crystal; case; functional; remark; nuclear quadrupole interaction constant C_Q(¹¹⁵In) [MHz]
low-density amorphous structure of InGaZnO4 at 5.53 grams per cubic centimetre; "In atom (bonded to 6 O; 2.87 Å from the defect) at interstitial H (charge +1; as a hydroxyl; nearest metals Zn at 2.3 Å, Ga at 2.5 Å, In at 2.6 Å, Zn at 2.8 Å and In at 2.9 Å)"; LAK on r²SCAN geometries; "such values missed their lab check, which had only other elements; a learned potential made the glass"; 222